Calculated properties

Within r²SCAN, hexagonal tantalum disilicide is found to have an average interband dielectric loss factor ε″ over the 800–2500 nm band of 15. Within r²SCAN, Y2Pd5Zn2In [P4/mbm] is found to have an Im ε_inter at ħω = 0.5 eV of 73, an Im ε_inter at ħω = 0.75 eV of 40, an Im ε_inter at ħω = 1 eV of 34, an Im ε_inter at ħω = 1.25 eV of 32, an Im ε_inter at ħω = 1.5 eV of 25 and an Im ε_inter at ħω = 2 eV of 15.